{"compound": "GaNbO4 (gallium niobate)", "space_group": "I-4m2", "system": "(1 0 0) surface plane, 5.7 Å thick film", "method": "SevenNet-0 (machine-learned potential)", "surface energy [J/m²]": 0.61}
{"compound": "alpha-tin(1 1 0)", "space_group": "Fd-3m", "system": "hydrogen-terminated film, 9.5 Å thick", "method": "r2SCAN", "calculated band gap [eV]": 0.78, "lab value": "bulk Sn (α, Fd-3m): band gap = 0.0 eV (300 K)"}